Simulation summary

Si(100)(2×1)-F, one F atop each dimer atom, etch step (*Ge)2SiF2 → the surface without it + SiF2(g) (SiF2 leaving; once the site has reacted with 1 F2; Ge in place of two of the site's Si neighbours), 1.18 nm² supercell by HSE06-D3(BJ)//r2SCAN+rVV10 with a ωB97M-V cluster correction (remark: not checked against measurements) → reaction energy excluding product desorption 2.28 eV
surface-fluorinated monoclinic HfO$_{2}$(-111) (F coverage: 18.3 atoms/nm²), reaction Hf* + 4 F* + 2 SiH4(g) → Hf vacancy + HfH2F2(g) + 2 SiH3F(g) at a top Hf atom (originally bonded to already come out onto the surface, 6.3 Å from its site, and has 6 F), reconstructed surface, 1.31 nm² cell by r2SCAN+rVV10 (remark: this method missed its lab check on which materials etch; the surface has many rebuilt forms, and lower ones may exist; the surface is metastable, as it has a lower form) → overall reaction energy per atom removed 5.04 eV